Calculated properties

Formula, Symmetry, Case, Theory, Remark, Calculated E_g [eV], expt.
CoPd, -, "(0001) film, about 8 Å thick ({111} on the underlying cubic axes), with Pt for the outermost Pd", PBEsol, -, 0.0, -
Fe2Pd8Sb, C2/m, -, HSE03, -, 0.0, -
Al4IrRh2, Cmmm, -, PBEsol, -, 0.0, -
AuS3ThTl, Cmcm, -, r2SCAN, -, 1.9, -
PbS2Sn, P2_1/c, "2D form, 1-layer slab", evGW0@PBEsol, -, 2.7, bulk PbS2Sn (Pnma): optical gap = 1.05 eV
Cu2HPS4, P1, -, PBEsol, -, 1.3, -
AlIrMnNb (110) surface, F-43m, 10.7 Å thick, HSE06, doubtful, 0.4, -
N3Sc2Y (100) surface, P4/nmm, 8.2 Å thick, HSE06, -, 0.6, -
ordered Nb0.5Ta1.5C, C2/m, -, PBEsol, -, 0.0, -
AgBiCa (10-10) surface, P6_3mc, 8.3 Å thick, r2SCAN, -, 0.2, -
C2Hf4N3Ti, Immm, -, HSE06, -, 0.0, -
La2LiMgRh2Si4, C222, -, HSE06, -, 0.0, -
Cu2Ti (10-10) surface, P6_3/mmc, 4.2 Å thick, HSE06, -, 0.0, -
Ni2In3Au5Ag2, Imm2, -, PBEsol, -, 0.0, -
NbTa11 (010) surface, Cmmm, 7.0 Å thick, HSE06, -, 0.0, -
C4NbSiTi2 (11-20) surface, P3m1, 4.9 Å thick, rMS-RPBEl, -, 0.0, -